r²SCAN+U+rVV10 gives trigonal MnGeO3(TeO3) (P3) a calculated E_g of 1.00 eV.

r²SCAN+rVV10 predicts that tetragonal MgTiTe (I4/mmm) has a total magnetic moment per atom of 0.00 μB/atom.